First-principles data

DFT-LDA predicts that a sheet of Bi2SbAsSe3Te3 (remark: doubtful) has a CBM depth below vacuum of 5.05 eV.

DFT-LDA gives a two-dimensional crystal of Bi a CBM depth below vacuum of 3.67 eV.

DFT (PBEsol) gives a two-dimensional crystal of CrPSe4 (-1.2% equibiaxial in-plane strain) a CBM depth below vacuum of 5.01 eV.

HSE06 hybrid DFT predicts that a two-dimensional crystal of ZrSeTe (remark: doubtful: this k-mesh is coarse for a metal) has a CBM depth below vacuum of 4.69 eV.

r2SCAN meta-GGA gives a two-dimensional crystal of GeSb2Se4 (+1% in-plane uniaxial strain perpendicular to the shortest lattice vector) (remark: doubtful) a CBM depth below vacuum of 4.73 eV.

DFT (PBE) gives a two-dimensional crystal of InS a CBM depth below vacuum of 4.66 eV.

DFT (PBE) predicts that a sheet of GaAsSe2Te (remark: doubtful) has a CBM depth below vacuum of 5.15 eV.

r2SCAN+D3(BJ) gives a two-dimensional crystal of In3GaTe4 a CBM depth below vacuum of 4.11 eV.

DFT (PBEsol) predicts that a sheet of InCr3O4Cl4 (remark: doubtful) has a CBM depth below vacuum of 4.55 eV.

DFT-LDA gives a two-dimensional crystal of BiSbSe3 (remark: doubtful) a CBM depth below vacuum of 5.22 eV.

r2SCAN meta-GGA predicts that a two-dimensional crystal of CoBrCl has a CBM depth below vacuum of 5.22 eV.

HSE06@PBE predicts that a two-dimensional crystal of WSSe (-0.5% equibiaxial in-plane strain) has a CBM depth below vacuum of 3.26 eV.